[rev-vdW-DF2] (CH3)3CN adsorbed on the N-terminated (10-11) surface of ε-TaN: d_min(N–Ta), adsorbate N to surface Ta = 2.10 Å, length of the longest C-C bond within the adsorbed species = 1.54 Å, carbon–nitrogen bond length in the adsorbate = 1.49 Å